First-principles data

transition-state theory on r2SCAN+rVV10 (no better than guessing on published processes) predicts that the initial uptake of tris(dimethylamino)silane after the inhibitor aniline (100 Pa; a layer with a one-molecule gap in each cell wherever it stays) on bare W(110) surface versus an amorphous Si₃N₄ surface with 4.3 NH₂ per nm² and 4.3 NH per nm² (P_prec = 10 Pa) (remark: this method missed its lab check on sticking probabilities; first steps on ideal surfaces, not a film's selectivity; one patch of a glass that a learned potential made; the reference surface relaxed to a lower form; the slab has a lower form; this approach missed its lab check on selectivity; uptake on W(110) is rough) has a log10 of the uptake rate ratio of W(110) to Si₃N₄ at 150 °C of 12.7, a log10 of the uptake rate ratio of W(110) to Si₃N₄ at 250 °C of 11.6 and a log10 of the uptake rate ratio of W(110) to Si₃N₄ at 350 °C of 10.8.